First-principles data

Calculations on Mg5Pd2Pt (space group #55) with r²SCAN yield a g(EF) of 0.28 per eV per atom.

Calculations on ordered Mg0.8Zn0.2Cu (space group #123) with r²SCAN yield a g(EF) of 0.27 per eV per atom.

Calculations on Au2AgAl (space group #44) with r²SCAN yield a g(EF) of 0.22 per eV per atom.

With r²SCAN, we obtain for CoNi2InC (space group #123) a g(EF) of 0.43 per eV per atom.

Calculations on SrPd2Ag3 (space group #191) with r²SCAN yield a g(EF) of 0.29 per eV per atom.

Calculations on NbFeAl2 (space group #123) with r²SCAN yield a g(EF) of 0.48 per eV per atom.

Calculations on BaPd5Ga2 (space group #71) with r²SCAN yield a g(EF) of 0.27 per eV per atom.

With r²SCAN, we obtain for La2GaAl2Si (space group #187) a g(EF) of 0.41 per eV per atom.